r2SCAN+rVV10 run on LaCrAs2 [R-3m], (11-20) surface, 4.0 Å film finished: work function = 3.63 eV
MS1 run on NbNi2(001) slab [#139], slab thickness = 7.8 Å finished: work function = 5.04 eV
r²SCAN run on Sb6STe8, neutral S-on-Sb antisite (site 3 of 3) in a sheet, 30-atom cell (remark: doubtful) finished: work function = 5.29 eV
r²SCAN run on VCr(110) slab [#74], slab thickness = 7.0 Å finished: work function = 4.06 eV
r2SCAN+rVV10 run on ZrVGe [I4/mmm], (001) surface, 7.2 Å film finished: work function = 3.08 eV
HSEsol run on ordered TiIn0.8Al0.2(101) slab [#123], slab thickness = 5.8 Å finished: work function = 3.50 eV
mBEEF run on NbCr2Se6, Nb_Cr^{0} defect in a sheet, periodic cell with 27 atoms finished: work function = 5.56 eV
r²SCAN run on FeCo5Ni2 [I4/mmm], (100) surface, 3.5 Å film finished: work function = 4.48 eV
r²SCAN run on NbVSb4 [Cm], (010) surface, 7.2 Å film finished: work function = 4.52 eV
r2SCAN+rVV10 run on Ba2NiCu(11-20) slab [#160], slab thickness = 6.4 Å finished: work function = 2.51 eV
N12 run on Au4Al [P213], (001) surface, 10.4 Å film finished: work function = 4.55 eV
HSE06 run on Zr2ZnIn [P4/mmm], (110) surface, 6.4 Å film finished: work function = 3.69 eV
r²SCAN run on CaLaPd2As2(11-20) slab [#164], slab thickness = 6.4 Å finished: work function = 4.09 eV
BEEF-vdW run on Ir2CoZn(11-20) slab [#160], slab thickness = 8.1 Å finished: work function = 4.72 eV
AM05 run on Ni3Si4(010) slab [#12], slab thickness = 5.4 Å finished: work function = 4.68 eV
HSE06 run on Mn2Ge [I4/mmm], (001) surface, 6.1 Å film (remark: doubtful) finished: work function = 4.36 eV
r²SCAN run on ZrPd2Al5, slab model of the (100) surface, thickness ≈ 10 Å, indices referred to the ordered cell finished: work function = 4.52 eV
r²SCAN run on Cu2Si(10-10) slab [#189], slab thickness = 15.9 Å finished: work function = 4.75 eV
r²SCAN run on Sr3Au4Al2 [C2/m], (010) surface, 6.9 Å film finished: work function = 3.02 eV
HSE12s+SOC run on Zr2PdH2(100) slab [#139], slab thickness = 9.5 Å finished: work function = 3.70 eV
MS1 run on PtAuGa2, slab model of the (110) surface, approximately 9 Å thick, indexed in the ordered unit cell, with In on the outermost Ga sites finished: work function = 4.01 eV
PBEsol run on Sc6GeTe5(010) slab [#12], slab thickness = 12.2 Å finished: work function = 3.38 eV
LDA run on half-Heusler ZrPdGe(110) slab, slab thickness = 8.6 Å finished: work function = 4.13 eV
PBEsol run on Rh2Co3Ni(11-20) slab [#156], slab thickness = 5.1 Å finished: work function = 4.68 eV